First-principles data

With GGA-PBE, we obtain for Li2TiO3 [C2/c, no. 15] (in the Li2ZrO3 lattice) (remark: doubtful) a hole mass (harmonic mean over directions) of 1.239 m_e.
With GGA-PBEsol, we obtain for ScN [P63mc, no. 186] (in the InN lattice) a shear modulus (Hill average) of 52.27 GPa, a Young's modulus (Hill average) of 133.5 GPa, an elastic constant C11 of 183.2 GPa, an elastic constant C12 of 77.53 GPa and an elastic constant C13 of 66.36 GPa.
With PET-MAD-S 1.6 (machine-learned potential), we obtain for WMo7 [P2/m, no. 10] (remark: without LO-TO splitting) a highest zone-center phonon of 226 cm⁻¹.
With r²SCAN, we obtain for LiLaPbP2 [Pmmm, no. 47] a density of states within about 0.2 eV of the Fermi level of 0.262 states/eV per atom.